Calculated properties

| crystal | case | theory | remark | result |
|---|---|---|---|---|
| SiFI$_2$(a) → SiFI(a) + I(a) step on the C49-TiSi$_2$(021) slab terminated by Si (bulk cell with a < c < b) | - | RPBE//rev-vdW-DF2 | no saddle, as the path falls straight to the products | top of the proposed energy profile, referenced to the adsorbed reactant 0.15 eV |
| slab model of the orthorhombic Pca21 Hf$_{0.5}$Zr$_{0.5}$O$_2$ (111) surface (free-standing, 8 cation layers) | polar c axis, layer-by-layer Hf/Zr ordering, OH⁻ and H⁺ adsorbed on the positive and negative faces respectively, each at 1 per 45 Å² | r²SCAN+rVV10 | not checked against measurements | surface formation energy (mean of both faces, relative to the crystal and free H2O at 0 K) 1.2 J/m2; relative energy ΔE taking the bulk m-phase (P21/c) and isolated H$_2$O at 0 K as zero 256.0 meV per cation; energy of the uncleaved crystal above the bulk monoclinic phase (space group P21/c) 38.7 meV per cation; ΔE$_{rxn}$ per pair of charges added to the faces (clean-slab reference, H$_2$O consumed, exothermic if negative) -2.999 eV |
| InGaZnO$_4$ (amorphous, low density, 5.53 g/cm³) | H atom (of a hydroxyl; nearest O at 0.962 and 2.29 Å; its O has Ga at 1.84 Å (which has 5 O), Zn at 1.95 Å (4 O)) at interstitial H (charge -1; as a hydroxyl; nearest metals Ga at 2.4 Å, Zn at 2.5 Å, Ga at 2.7 Å, In at 2.9 Å and Zn at 3.0 Å) | r2SCAN | such values missed their lab check, which had only other elements; a learned potential made the glass; metals trap two of the electrons, and in HSE06 such forms are almost never as stable as charge +1; includes a lasting rearrangement of the glass | C_Q(²H) 0.308 MHz; quadrupolar asymmetry 0.06 |
| amorphous oxide with a metal composition of In:Ga:Zn = 1:3:2 | metal with the most spin at interstitial H (charge 0; with a neutral H atom or a hole on O) | LAK on r²SCAN geometries | a learned potential made the glass; the isotropic part lacks core polarization; such forms are almost never the stable ones; most sites ionize in HSE06 | isotropic ⁶⁷Zn hyperfine coupling (mean over 8 sites where that is Zn) -27.0 MHz; isotropic ⁶⁷Zn hyperfine coupling (lowest of 8 sites where that is Zn) -58.0 MHz; isotropic ⁶⁷Zn hyperfine coupling (highest of 8 sites where that is Zn) 16.0 MHz; scatter (1σ) of the isotropic ⁶⁷Zn hyperfine coupling (over 8 sites where that is Zn) 26 MHz |